Within r²SCAN, for one domain at 0 K, Li3NbS4 (P-43m, cubic) is found to have a magnitude of the longitudinal piezoelectric coefficient d33 along c of 0.0 pC/N.